| crystal | case | functional | remark | result |
|---|---|---|---|---|
| AlN | germanium-hydrogen pair (Ge(Al)–H(i)), charge -1, spin 1/2, about Cs symmetry, nucleus: Ge with 1 H at 1.66 Å and 3 N at 2.01 to 2.10 Å, part of the defect and with the most spin | PBEsol on HSE06 geometries | this charge is never the stable one | e²qQ/h of ⁷³Ge 28.1 MHz; N↑ − N↓ in the atom's Voronoi cell 0.262 electrons |
| decomposition of surface-bound SiHCl3 to surface-bound SiHCl2 and Cl on Si-terminated TaSi2(10-12) bearing an Cl precoverage of 7.9 per nm² | 1.53 nm² of surface per periodic cell | harmonic transition-state theory on optB88-vdW//rev-vdW-DF2 | the same calculation in rev-vdW-DF2 missed its lab check on clean surfaces' barriers; the layer has a lower arrangement that the search missed; the surface itself rearranges; counts from the reactant's rearranged layer; the top may be too high, as its layer is in a higher form than the reactant's; may include a further rebuilding of the surface; may be too fast, as any rise to the separated fragments isn't counted | log10 of the reactive uptake coefficient at 300 °C, excluding site blocking by the layer -16.7 |
| Ba-substituted m-phase Hf0.5Zr0.5O2 (P21/c) with a Ba cation fraction of 3.12% and a compensating O-vacancy fraction of 1.56% | polar-phase (111) in-plane lattice, ε_∥ = +3%, this phase in its lowest-energy epitaxial orientation, single quasirandom Zr16Hf15BaO63 supercell | r2SCAN | not checked against measurements | total energy difference with respect to the Pca2_1 ferroelectric film -45.3 meV per formula unit |
| oxygen vacancy near the Al2O3/In0.5Ga0.5As(110) interface | 0.3 Å into the amorphous Al2O3 from interface 1, the upper (110) face of In0.5Ga0.5As against Al2O3, at a site bonded to 2 Al + 1 Ga | HSE06 | one site in one model; one charge is only metastable; includes a wider rearrangement of the stack; the carrier is trapped on other atoms nearby; not converged with the cell's size; this method missed its lab check | vertical CTL from q = +1 to q = 0 with respect to the In0.5Ga0.5As VBM 0.52 eV; relaxation energy after the vertical transition from charge +1 to 0 0.59 eV; configuration coordinate displacement ΔQ for the +1/0 transition 6.3 amu^½ Å |